DFT results

titanium disilicide (TiSi2) (Fddd, no. 70), interstitial molybdenum diffusion, a is the shortest and c the longest lattice vector by r²SCAN (remark: not checked against measurements) -> migration energy for three-dimensional diffusion 1.29 eV, highest saddle-point energy along the Mo diffusion path relative to bulk Mo 3.93 eV, E_int − E_min, with E_int for the true interstitial and E_min for the lowest-energy form, on a host site 0.19 eV, interstitial migration energy Em along a path that never takes a substitutional site 1.11 eV
wurtzite ZnO with Mg on 33.3% of the cation sites, (0001) film at -1% biaxial strain, one quasi-random Zn32Mg16O48 cell, single domain by DFT-LDA (remark: not checked against measurements) -> C11 217 GPa, C12 133 GPa, C13 118 GPa, C33 230 GPa, C44 39 GPa
non-crystalline SiO2 layer over a non-crystalline InGaZnO4 underlayer, Zn atom (bonded to 4 O at 1.94 to 2.05 Å; 0.1 Å into the amorphous InGaZnO4 from the interface) in a stack by r2SCAN ΔSCF on HSE06 geometries (remark: atoms' shifts narrowly missed their lab check; one small model of the interface) -> ΔBE(Zn 2p) vs. the amorphous InGaZnO4 interior mean 0.35 eV
gaseous bis(cyclopentadienyl)dihydridotungsten (WCp2H2), W atom (bonded to 2 H and 10 C), free gas-phase molecule by RPBE ΔSCF on r2SCAN+rVV10 geometries (remark: its lab check passed, but lacked some of these elements; its calibration, in a metal, may not carry over; less sure for a transition metal in a compound) -> W 4f7/2 XPS binding energy on the vacuum scale with single-line experimental calibration 37.01 eV